First-principles data

Within r2SCAN, NiPdGe2 (P21/m) is found to have an energy of formation of -0.2 eV/atom. ScAu6Bi (P4/mmm) was studied in AM05 (remark: doubtful: it includes the strain energy of another functional's geometry), where its energy of formation equals -0.2 eV/atom. Within RPA@r2SCAN, Ti2V3N5 (P-6m2) (remark: doubtful: it includes the strain energy of another functional's geometry) is found to have an energy of formation of -1.2 eV/atom. Mg3MnN2O (P4/mmm) was studied in HSE06 (remark: doubtful), where its energy of formation equals -1.1 eV/atom. Li2Bi2O2SSe (P4mm) was studied in LDA, where its energy of formation equals -1.4 eV/atom. V4CrMn3 (P4/mmm) was studied in r2SCAN, where its energy of formation equals -0.1 eV/atom. Fr8ZrTiTe8 (Amm2) was studied in PET-MAD-S 1.6 (machine-learned potential), where its energy of formation equals -1.2 eV/atom. Within PET-OMat-S (machine-learned potential), Cd5S4Se (I4/m) is found to have an energy of formation of -0.5 eV/atom. Ca2HgO3 (P-3m1) was studied in PBEsol, where its energy of formation equals -2.1 eV/atom. RhCuAl4 (C2/m) was studied in PET-OMat-S (machine-learned potential), where its energy of formation equals -0.4 eV/atom. Co2Ga3 (P-4c2) was studied in PBEsol, where its energy of formation equals -0.2 eV/atom. Mg5Hg3 (Cmmm) was studied in BEEF-vdW (remark: doubtful: it includes the strain energy of another functional's geometry), where its energy of formation equals -0.1 eV/atom. In experiments on Mg5Hg3 (P63/mcm), the formation enthalpy is -217 kJ/mol (298 K, Knudsen effusion mass spectrometry). Within PET-OMAD-S (machine-learned potential), Rb2ZrBr5Cl (I4mm) is found to have an energy of formation of -1.8 eV/atom. Within HSE06, ZrTi2Pd5 (I4/mmm) (remark: doubtful: it includes the strain energy of another functional's geometry) is found to have an energy of formation of -0.8 eV/atom. CaCd (Pnma) was studied in HSE06, where its energy of formation equals -0.3 eV/atom. Within r2SCAN, TiTaCo4Pt2 (Pmm2) (remark: doubtful) is found to have an energy of formation of -0.4 eV/atom. Within HSE06+D3(BJ), PdGeSe4 (P2/m) (remark: doubtful: it includes the strain energy of another functional's geometry) is found to have an energy of formation of -0.3 eV/atom. Within LAK, Ti2W2N3 (I4/mmm) (remark: doubtful: it includes the strain energy of another functional's geometry) is found to have an energy of formation of -0.9 eV/atom. Within SCAN, Zr2Sn (P4/nmm) (remark: doubtful: it includes the strain energy of another functional's geometry) is found to have an energy of formation of -0.6 eV/atom. Within rVV10, ScSb5Te9 (P3m1) is found to have an energy of formation of -0.3 eV/atom. LiCu2TaSeS3 (Imm2) was studied in AM05 (remark: doubtful: it includes the strain energy of another functional's geometry), where its energy of formation equals -0.8 eV/atom. Cu2HgSiSSe3 (Cm) was studied in PBEsol, where its energy of formation equals -0.3 eV/atom. Within LDA, RbCuCoTe2 (I-4m2) (remark: doubtful: it includes the strain energy of another functional's geometry) is found to have an energy of formation of -0.2 eV/atom. TiRuIr2 (P4/mmm) was studied in RPA@PBEsol (remark: doubtful: it includes the strain energy of another functional's geometry), where its energy of formation equals -0.6 eV/atom. Within RPA@r2SCAN, VRu5 (Cmmm) (remark: doubtful: it includes the strain energy of another functional's geometry) is found to have an energy of formation of 0.0 eV/atom. Within SevenNet-l3i5 (machine-learned potential), alpha-TiPt is found to have an energy of formation of -1.0 eV/atom. Within PBEsol, PtNi2Cu2Al5 (P4mm) is found to have an energy of formation of -0.5 eV/atom. sodalite-type Sr4Al6O12Te was studied in MACE-MPA-0 (machine-learned potential), where its energy of formation equals -3.1 eV/atom. Ca3Y (P4/mmm) was studied in PET-OMAD-S (machine-learned potential), where its energy of formation equals 0.1 eV/atom. MgFeCl6 (R-3) was studied in r2SCAN, where its energy of formation equals -1.2 eV/atom. EuMg5 (P6/mmm) was studied in r2SCAN, where its energy of formation equals -0.1 eV/atom. Within SOGGA11, Hg3BeS4 (Amm2) is found to have an energy of formation of -0.3 eV/atom.